Computed values

Crystal, Case, Method, Remark, Total ionization cross section at an incident electron energy of 70 eV [Å²], Total ionization cross section at an incident electron energy of 100 eV [Å²], Total ionization cross section at an incident electron energy of 200 eV [Å²], Total ionization cross section at an incident electron energy of 500 eV [Å²], Total ionization cross section at an incident electron energy of 1000 eV [Å²]
gaseous MoMeF2, name: difluoro(methyl)molybdenum, binary-encounter-Bethe (BEB) theory on G0W0 levels//ωB97X-D3(BJ), not checked against measurements, 10.5, 10.7, 9.05, 5.62, 3.49
gaseous AsBr, name: arsenic monobromide, binary-encounter-Bethe (BEB) theory on G0W0 levels//ωB97X-D3(BJ), not checked against measurements, 8.52, 7.79, 5.66, 3.09, 1.82
gaseous GeEt2, name: diethylgermanium, binary-encounter-Bethe (BEB) theory on G0W0 levels//ωB97X-D3(BJ), not checked against measurements, 16.7, 15.8, 12.0, 6.84, 4.09
gaseous SiH(NH2)3, name: triaminosilane, binary-encounter-Bethe (BEB) theory on G0W0 levels//ωB97X-D3(BJ), not checked against measurements, 12.0, 11.7, 9.28, 5.43, 3.29
gaseous LaCp2Br, name: bromobis(cyclopentadienyl)lanthanum, binary-encounter-Bethe (BEB) theory on Hartree-Fock orbitals with an ωB97M-V threshold, not checked against measurements, 30.2, 29.1, 22.7, 13.1, 7.91
gaseous TeH(CF3), name: hydrido(trifluoromethyl)tellurium, binary-encounter-Bethe (BEB) theory on G0W0 levels//ωB97X-D3(BJ), not checked against measurements, 9.85, 9.87, 8.29, 5.15, 3.20
gaseous CpH, name: cyclopentadiene, binary-encounter-Bethe (BEB) theory on G0W0 levels//ωB97X-D3(BJ), not checked against measurements, 12.4, 12.0, 9.42, 5.48, 3.31
gaseous BMe2(CH2Ph), name: (benzyl)dimethylborane, binary-encounter-Bethe (BEB) theory on G0W0 levels//ωB97X-D3(BJ), not checked against measurements, 25.7, 24.8, 19.3, 11.2, 6.76
gaseous TiCl3(NEt2), name: trichloro(diethylamido)titanium, binary-encounter-Bethe (BEB) theory on G0W0 levels//ωB97X-D3(BJ), not checked against measurements, 27.4, 26.5, 20.9, 12.2, 7.35
gaseous SiMe3(iPr), name: isopropyltrimethylsilane, binary-encounter-Bethe (BEB) theory on G0W0 levels//ωB97X-D3(BJ), not checked against measurements, 22.3, 21.4, 16.6, 9.53, 5.72
gaseous ZnEt(OEt), name: ethoxo(ethyl)zinc, binary-encounter-Bethe (BEB) theory on G0W0 levels//ωB97X-D3(BJ), not checked against measurements, 16.5, 16.4, 13.7, 8.54, 5.35
gaseous SiF3(hmds), name: (bis(trimethylsilyl)amino)trifluorosilane, binary-encounter-Bethe (BEB) theory on G0W0 levels//ωB97X-D3(BJ), not checked against measurements, 32.0, 31.5, 25.5, 15.2, 9.25